Calculated properties

SevenNet-0 (machine-learned potential) predicts that Mg₅Cu [#189] has a formation energy of 0.02 eV/atom.
r2SCAN meta-GGA predicts that Fe₄Ir₂GaGe [#115] has a density of states within about 0.4 eV of the Fermi level of 0.537 states/eV per atom, a spin polarisation near the Fermi level of -31.32 % and a largest spin moment on one atom of 3.007 μB.
r2SCAN meta-GGA gives As substituting for Se (next to 1 Hf and 2 Ti) in a sheet of Hf2Ti2VSe10 (10% As) (remark: doubtful) a work function of 5.51 eV.
HSE12 predicts that FeNi₂ [#189] (remark: doubtful: the cells may be in different spin or electronic states, so their differences needn't come from the stated change) has a density of states within about 0.2 eV of the Fermi level of 0.281 states/eV per atom, a spin polarisation near the Fermi level of -16.64 % and a largest spin moment on one atom of 3.375 μB.